monoclinic IrMnLi2O6 (space group C2, monoclinic) / r2SCAN+U shifted to the HSE06 gap / long-wavelength refractive index 2.53 / high-frequency relative permittivity 6.40 / real part of the complex refractive index at 589 nm 2.96 / birefringence Δn at long wavelengths 0.280 / birefringence at 589 nm 0.166 / energy at which direct absorption first reaches 1 per micrometre 2.00 eV
cubic RuCa6O8 (space group Fm-3m, cubic) / r2SCAN shifted to the HSE06 gap / long-wavelength refractive index 1.90 / high-frequency relative permittivity 3.61 / real part of the complex refractive index at 589 nm 1.95 / energy at which direct absorption first reaches 1 per micrometre 3.48 eV / calculated onset–gap separation (E_onset − E_gap) 1.41 eV / energy at which direct absorption first reaches 10 per micrometre 3.53 eV
tetragonal ZnSr2O2Br2 (space group I4/mmm, tetragonal) / r2SCAN+rVV10 shifted to the HSE06 gap / long-wavelength refractive index 1.92 / high-frequency relative permittivity 3.69 / real part of the complex refractive index at 589 nm 1.96 / birefringence Δn at long wavelengths 0.027 / birefringence at 589 nm 0.030 / Abbe value 37
trigonal CrCeSbO6 (space group P-31c, trigonal) / r2SCAN+U shifted to the HSE06 gap / long-wavelength refractive index 2.15 / high-frequency relative permittivity 4.63 / real part of the complex refractive index at 589 nm 2.27 / birefringence Δn at long wavelengths 0.003 / birefringence at 589 nm 0.033 / energy at which direct absorption first reaches 1 per micrometre 2.78 eV
triclinic K3Ge(OH)S3·H2O (space group P-1, triclinic) / r2SCAN shifted to the HSE06 gap / long-wavelength refractive index 1.81 / high-frequency relative permittivity 3.27 / real part of the complex refractive index at 589 nm 1.85 / birefringence Δn at long wavelengths 0.116 / birefringence at 589 nm 0.132 / Abbe value 26
monoclinic MnCdKCl5 (space group C2/c, monoclinic) / r2SCAN+U+rVV10 shifted to the HSE06 gap / long-wavelength refractive index 1.71 / high-frequency relative permittivity 2.94 / real part of the complex refractive index at 589 nm 1.74 / birefringence Δn at long wavelengths 0.028 / birefringence at 589 nm 0.031 / Abbe value 36
Tl2PbO4 (space group Fd-3m) / r2SCAN shifted to the HSE06 gap / long-wavelength refractive index 2.54 / high-frequency relative permittivity 6.45 / real part of the complex refractive index at 589 nm 3.25 / energy at which direct absorption first reaches 1 per micrometre 2.29 eV / calculated onset–gap separation (E_onset − E_gap) 0.17 eV / energy at which direct absorption first reaches 10 per micrometre 2.30 eV
monoclinic Cm4Po3S4 (space group C2/m, monoclinic) / r2SCAN+rVV10 shifted to the HSE06 gap / long-wavelength refractive index 3.08 / high-frequency relative permittivity 9.49 / birefringence Δn at long wavelengths 0.680 / birefringence at 589 nm 0.600 / energy at which direct absorption first reaches 1 per micrometre 1.70 eV / calculated onset–gap separation (E_onset − E_gap) 0.00 eV
orthorhombic Sm2TlF7 (space group Cmmm, orthorhombic) / r2SCAN shifted to the HSE06 gap / long-wavelength refractive index 1.56 / high-frequency relative permittivity 2.42 / real part of the complex refractive index at 589 nm 1.57 / birefringence Δn at long wavelengths 0.010 / birefringence at 589 nm 0.011 / Abbe value 56
triclinic C16H22N2 (space group P-1, triclinic) / r2SCAN+rVV10 shifted to the HSE06 gap / long-wavelength refractive index 1.75 / high-frequency relative permittivity 3.06 / real part of the complex refractive index at 589 nm 1.79 / birefringence Δn at long wavelengths 0.298 / birefringence at 589 nm 0.351 / Abbe value 23
monoclinic UTe2Cl2 (space group C2/m, monoclinic) / r2SCAN+rVV10 shifted to the HSE06 gap / long-wavelength refractive index 3.17 / high-frequency relative permittivity 10.0 / real part of the complex refractive index at 589 nm 2.96 / birefringence Δn at long wavelengths 0.893 / birefringence at 589 nm 1.867 / energy at which direct absorption first reaches 1 per micrometre 0.84 eV
Ba(NH3)(BH4)2 (space group Pnma) / r2SCAN shifted to the HSE06 gap / long-wavelength refractive index 1.62 / high-frequency relative permittivity 2.61 / real part of the complex refractive index at 589 nm 1.64 / birefringence Δn at long wavelengths 0.003 / birefringence at 589 nm 0.004 / Abbe value 49
monoclinic Al4SrBa2Na2F20 (space group P21/c, monoclinic) / r2SCAN shifted to the HSE06 gap / long-wavelength refractive index 1.42 / high-frequency relative permittivity 2.03 / real part of the complex refractive index at 589 nm 1.43 / birefringence Δn at long wavelengths 0.005 / birefringence at 589 nm 0.006 / Abbe value 120 [measured: Al4SrBa2Na2F20 (bøgvadite): refractive index 1.433 (single crystal, at 589 nm, least principal value)]
rhombohedral Np3LaNa4Se8 (space group R-3m, rhombohedral) / r2SCAN+rVV10 shifted to the HSE06 gap / long-wavelength refractive index 2.48 / high-frequency relative permittivity 6.17 / real part of the complex refractive index at 589 nm 2.99 / birefringence Δn at long wavelengths 0.332 / birefringence at 589 nm 0.802 / energy at which direct absorption first reaches 1 per micrometre 1.86 eV
CsTl2NbBr8 (space group P2/m) / r2SCAN+rVV10 shifted to the HSE06 gap / long-wavelength refractive index 2.45 / high-frequency relative permittivity 6.00 / real part of the complex refractive index at 589 nm 2.10 / birefringence Δn at long wavelengths 0.416 / birefringence at 589 nm 0.702 / energy at which direct absorption first reaches 1 per micrometre 1.19 eV
LaWB4 (space group Pbam) / r2SCAN shifted to the HSE06 gap / long-wavelength refractive index 5.20 / high-frequency relative permittivity 27.1 / real part of the complex refractive index at 589 nm 4.05 / birefringence Δn at long wavelengths 0.349 / birefringence at 589 nm 0.353 / energy at which direct absorption first reaches 1 per micrometre 0.57 eV
orthorhombic Gd2CN3Cl (space group Cmmm, orthorhombic) / r2SCAN shifted to the HSE06 gap / long-wavelength refractive index 2.20 / high-frequency relative permittivity 4.83 / real part of the complex refractive index at 589 nm 2.28 / birefringence Δn at long wavelengths 0.129 / birefringence at 589 nm 0.140 / Abbe value 20
Nb(PF6)F4 (space group P-1) / r2SCAN+rVV10 shifted to the HSE06 gap / long-wavelength refractive index 1.48 / high-frequency relative permittivity 2.20 / real part of the complex refractive index at 589 nm 1.49 / birefringence Δn at long wavelengths 0.037 / birefringence at 589 nm 0.039 / Abbe value 69
tetragonal C4H6FN3Zn (space group I-42d, tetragonal) / r2SCAN+rVV10 shifted to the HSE06 gap / long-wavelength refractive index 1.64 / high-frequency relative permittivity 2.69 / real part of the complex refractive index at 589 nm 1.66 / birefringence Δn at long wavelengths 0.017 / birefringence at 589 nm 0.017 / Abbe value 47
cubic Np3AcRb4O12 (space group Im-3m, cubic) / r2SCAN shifted to the HSE06 gap / long-wavelength refractive index 1.99 / high-frequency relative permittivity 3.98 / real part of the complex refractive index at 589 nm 2.06 / Abbe value 18 / energy at which direct absorption first reaches 1 per micrometre 2.99 eV / calculated onset–gap separation (E_onset − E_gap) 0.07 eV
tetragonal FeGdO4 (space group I41/amd, tetragonal) / r2SCAN+U shifted to the HSE06 gap / long-wavelength refractive index 2.52 / high-frequency relative permittivity 6.35 / real part of the complex refractive index at 589 nm 3.63 / birefringence Δn at long wavelengths 0.406 / birefringence at 589 nm 0.560 / energy at which direct absorption first reaches 1 per micrometre 1.99 eV
triclinic C15H15FN2O3 (space group P-1, triclinic) / r2SCAN+rVV10 shifted to the HSE06 gap / long-wavelength refractive index 1.71 / high-frequency relative permittivity 2.91 / real part of the complex refractive index at 589 nm 1.74 / birefringence Δn at long wavelengths 0.178 / birefringence at 589 nm 0.217 / Abbe value 25
K2Co(SeO4)2·6H2O Tutton's salt / r2SCAN+U shifted to the HSE06 gap / long-wavelength refractive index 1.57 / high-frequency relative permittivity 2.45 / real part of the complex refractive index at 589 nm 1.58 / birefringence Δn at long wavelengths 0.010 / birefringence at 589 nm 0.011 / Abbe value 56 [measured: size of the birefringence 0.0222 (monoclinic Tutton's salt, single crystal, at 589 nm)]
orthorhombic Cr2BiGdO8 (space group Imm2, orthorhombic) / r2SCAN+U shifted to the HSE06 gap / long-wavelength refractive index 2.33 / high-frequency relative permittivity 5.44 / real part of the complex refractive index at 589 nm 2.56 / birefringence Δn at long wavelengths 0.244 / birefringence at 589 nm 0.191 / energy at which direct absorption first reaches 1 per micrometre 1.95 eV